Simulation summary

[transition-state theory on optB88-vdW//r2SCAN+rVV10] methylated a-SiO2 representing SiOCH, with surface densities of 2.8 nm⁻² for Si-CH3 and 1.4 nm⁻² for OH, reaction OH* + PhPO3H2 → C6H6O3P* + H2O (PhPO3H2 = phenylphosphonic acid), 1.45 nm² slab cell, gas phase at 10 Pa (remark: r2SCAN+rVV10 missed its lab check on sticking probabilities; one patch of a glass that a learned potential made; the slab may have a lower form): base-10 logarithm of the per-site net rate in s⁻¹ at 150 °C, assuming no competing reactions = -10.4, base-10 logarithm of the per-site net rate in s⁻¹ at 250 °C, assuming no competing reactions = -6.3, base-10 logarithm of the per-site net rate in s⁻¹ at 350 °C, assuming no competing reactions = -5.4, base-10 logarithm of the per-site net rate in s⁻¹ at 450 °C, assuming no competing reactions = -4.9
[PBE0-D3(BJ)//ωB97X-D3(BJ)] gas-phase dissociation Hf(OtBu)3 → Hf(OtBu)2 + OtBu (remark: not checked against measurements): bond dissociation energy at 0 K = 4.97 eV